| Crystal | Space group | System | Method | Remark | Result |
|---|---|---|---|---|---|
| B-tantalum(V) oxide | C2/c | -3% strain applied along the [100] axis | r2SCAN | doubtful | hole eff. mass (directional harmonic avg.) 3.662 m₀ |
| C46H54Si2 | P-1 | under 2 GPa | mBEEF | - | hole eff. mass (directional harmonic avg.) 2.167 m₀ |
| Xe | P63/mmc | - | r2SCAN+D4 | - | hole eff. mass (directional harmonic avg.) 1.712 m₀ |
| Zn4TeSSe2 | Cm | - | r2SCAN | - | hole eff. mass (directional harmonic avg.) 0.334 m₀; relative energy vs. the Pm ordering with 62% heteroatomic pairs -7.403 meV atom⁻¹ |
| magnesium metagermanate (MgGeO3) | P21/m | - | r2SCAN+D3(BJ) | - | hole eff. mass (directional harmonic avg.) 3.560 m₀ |
| calcium thioaluminate (CaAl2S4) | I422 | -1.6% strain applied along the [100] axis | PBEsol | doubtful | hole eff. mass (directional harmonic avg.) 1.072 m₀ |
| defect chalcopyrite cadmium aluminum selenide | I-4 | -0.8% equibiaxial strain in (001) | LDA | - | hole eff. mass (directional harmonic avg.) 0.363 m₀; energy relative to the unstrained structure 0.477 meV atom⁻¹; mean in-plane normal stress in the tension-positive convention -0.392 GPa |
| RhPbNaH6 | F-43m | - | PBEsol+SOC | - | hole eff. mass (directional harmonic avg.) 0.995 m₀ |
| wurtzite aluminum arsenide | - | +2% strain applied along the [0001] axis | PBEsol | - | hole eff. mass (directional harmonic avg.) 0.268 m₀; energy relative to the unstrained structure 3.673 meV atom⁻¹; applied uniaxial stress (σ > 0 for tension) 2.605 GPa |
| Zn5CdSSe5 | P3m1 | -1.6% strain applied along the [11-20] axis | r2SCAN | - | hole eff. mass (directional harmonic avg.) 0.366 m₀; energy relative to the unstrained structure 1.462 meV atom⁻¹; applied uniaxial stress (σ > 0 for tension) -1.188 GPa |
| C8H18N2Te4 | C2/m | +1.5% equibiaxial strain in (100) | r2SCAN+D3(BJ) | - | hole eff. mass (directional harmonic avg.) 1.157 m₀ |
| C6H8Cl2N2Pd | P2/c | - | r2SCAN+rVV10 | - | hole eff. mass (directional harmonic avg.) 1.122 m₀ |
| GaAl2Sb3 | P3m1 | - | GLLB-SC | - | hole eff. mass (directional harmonic avg.) 0.142 m₀ |
| ordered Sn0.125Ge0.125Si0.75 | I-4 | +1.2% equibiaxial strain in (100) | TASK | - | hole eff. mass (directional harmonic avg.) 0.177 m₀ |
| Al2In2Li4Se3S5 | P1 | +1% equibiaxial strain in (100) | PBEsol | - | hole eff. mass (directional harmonic avg.) 0.613 m₀; energy relative to the unstrained structure 0.995 meV atom⁻¹; mean in-plane normal stress in the tension-positive convention 0.794 GPa |
| Pb7STe6 | C2/m | -0.5% equibiaxial strain in (001) | PBEsol | - | hole eff. mass (directional harmonic avg.) 0.102 m₀; energy relative to the unstrained structure 0.458 meV atom⁻¹; mean in-plane normal stress in the tension-positive convention -0.441 GPa |